Calculations on N incorporated on the C sublattice complexed with a Si vacancy in 4H-silicon carbide [P6₃mc, No. 186] (4H polytype, charge -1, spin 1, on the hexagonal site of C and the quasi-cubic site of Si, about Cs symmetry, nucleus: C with 3 Si at 1.82 to 1.83 Å, 3.31 Å from the atom with the most spin) with PBEsol on HSE06 geometries yield a carbon-13 contact hyperfine coupling of 54.4 MHz, a dipolar ¹³C hyperfine coupling constant T (A∥ = a_iso + 2T) of 18.6 MHz and a net unpaired spin inside the atomic Voronoi polyhedron of 0.439 electrons.
Calculations on a substitutional F atom in C (carbon) [Fd3̄m, No. 227] (charge +2, spin 1/2, about C3v symmetry, nucleus: C with 4 C at 1.47 to 1.57 Å, 1.47 Å from the atom with the most spin, mean of 3 alike) with DD-PBE0 on HSE06 geometries yield a carbon-13 contact hyperfine coupling of -9.65 MHz, a dipolar ¹³C hyperfine coupling constant T (A∥ = a_iso + 2T) of 1.14 MHz and a net unpaired spin inside the atomic Voronoi polyhedron of 0.000 electrons.